Simulation summary

compound, system, functional, remark, result
clean (100)-oriented TiN surface, "reaction RuCpEt(CO)2 → Ru(C5H5)(CO)2* + Et* (RuCpEt(CO)2 = dicarbonyl(cyclopentadienyl)(ethyl)ruthenium) at a full inhibitor layer of acetic acid (bound by AcOH → C2H3O2* + ½ H2; 5.6 per nm²), less one molecule per cell,, 1.78 nm² surface unit cell", r²SCAN+rVV10, -, Bader charge of the reacting Ti atom at the transition state 1.99 e; Bader charge of the reacting Ru atom at the transition state 0.69 e; Bader charge of the reacting C atom at the transition state -0.20 e
clean C54-TiSi₂(001) surface, "reaction C2H5O* + H2O → EtOH + OH* at a full inhibitor layer of ethanol (bound by EtOH → C2H5O* + H*; 5.1 per nm²), 1.57 nm² surface unit cell", r²SCAN+rVV10, the reference surface relaxed to a lower form; the saddle may be that of another motion; the slab has a lower form; the surface rearranged as it relaxed, Bader charge of the reacting Ti atom at the transition state 1.49 e; Bader charge of the reacting H atom at the transition state 0.62 e